Computed values

compound  case  functional  remark  result
bare (110) face of tungsten  reaction [C4H9S]* + HfCp2Cl2 → Cl* + [C4H9S]Hf(C5H5)2Cl (HfCp2Cl2 = dichlorobis(cyclopentadienyl)hafnium) at a full inhibitor layer of butanethiol (bound by BuSH → C4H9S* + ½ H2; 6.1 per nm²), 1.48 nm² supercell, gas pressure 10 Pa  transition-state theory on optB88-vdW//r2SCAN+rVV10  not checked against measurements; an inhibitor lifts off the surface, over an unknown barrier; from a constrained structure, not a true saddle; with estimated vibrations  Arrhenius activation energy for reaction from the adsorbed state (250 °C) 5.97 eV; log10 k_fwd (k_fwd in s⁻¹, adsorbed reactant) at 250 °C -45.5; log10 of the reaction probability per impingement at T = 250 °C -59.3
bare TiN(100) slab  reaction Co(CO)3(NO) → Co(CO)3* + NO* at a full inhibitor layer of butanethiol (bound by BuSH → C4H9S* + ½ H2; 5.6 per nm²), 1.78 nm² supercell, gas pressure 10 Pa  transition-state theory on optB88-vdW//r2SCAN+rVV10  not checked against measurements; from a constrained structure, not a true saddle; its electronic state is in doubt; other bonds change too; the inhibitors move aside, over an unknown barrier; the product can fall back, so it assumes a further step that takes 1 s; the reference layer relaxed to a lower form; the top is only an upper limit; the top may be a constrained point on the way into the layer; with estimated vibrations  lg(r_net / s⁻¹) per site, competing pathways excluded, T = 150 °C -40.1; lg(r_net / s⁻¹) per site, competing pathways excluded, T = 250 °C -35.4; lg(r_net / s⁻¹) per site, competing pathways excluded, T = 350 °C -32.2
amorphous HfO2 surface bearing 6.7 OH groups per nm²  reaction HfCl4 → HfCl3* + Cl* at a full inhibitor layer of benzoic acid (bound by PhCOOH + OH* → C7H5O2* + H2O; 5.0 per nm²), 1.19 nm² supercell  r2SCAN+rVV10  not checked against measurements; one patch of a glass that a learned potential made  reaction energy to the adsorbed products, relative to the separated reactants 1.84 eV
Cu(100), with half a layer of Cl in fourfold hollows (c(2×2))  reaction MoO2Cl2 → MoO2Cl2 (which only trades Cl with the surface, and is left with no bond to it), 1.01 nm² cell  r2SCAN+rVV10  not checked against measurements; a product has no bond to the surface, and might desorb  reaction energy to the adsorbed products, relative to the separated reactants -0.43 eV